DFT results

formula & space group & system & functional & result \\
\hline
monoclinic CdZn2Se3 & Cc & Au_Cd & the study of a defect (r²SCAN+rVV10, against HSE06's band edges, with one trapped carrier's self-interaction removed) & energy of formation of the defect with the Fermi energy at the gap centre, in the growth limit that favours it 0.90 eV; formation energy of the defect on its preferred site (Fermi level at midgap, most favourable chemical potentials) 0.90 eV \\
orthorhombic BaMg5Ga2 & Immm & - & RPBE & hydrogen adsorption energy calculated with the RPBE functional -0.34 eV \\
rhombohedral Y2Mn5Co12 & R-3m & (11-20)-oriented surface & r2SCAN & E_surf 1.9 J m-2 \\
monoclinic Ti5N2 & C2/c & - & PBEsol & formation energy -1.2 eV atom⁻¹ \\